Computed values

formula; case; functional; nearest nonbonded approach of adsorbate Si to surface O [Å]; maximum adsorption-induced Si–Si bond length change [Å]; largest Si-H bond length change upon adsorption [Å]
Si2H6 on α-cristobalite SiO2 (101) with 4.9 F per square nanometre; not dissociated, surface concentration 0.61E14 cm-2; r2SCAN+rVV10; 3.47; 0.003; 0.003